DFT results

Compound, Case, Functional, Remark, "Site-averaged absolute QCC (C_Q) of In-115, mean across 8 quenched structures [MHz]", "Average magnitude of the ¹¹⁵In quadrupole coupling constant C_Q, lowest of 8 melt-quenched structures [MHz]", "Site-averaged absolute QCC (C_Q) of In-115, maximum among 8 quenched structures [MHz]", Scatter (1σ) of the mean size of the quadrupole coupling C_Q of ¹¹⁵In (over 8 quenched samples) [MHz]
low-density amorphous InGaZnO4 (5.53 g/cm³), no defects introduced, r2SCAN meta-GGA, "such values missed their lab check, which had only other elements; a learned potential made the glass", 206, 188, 226, 12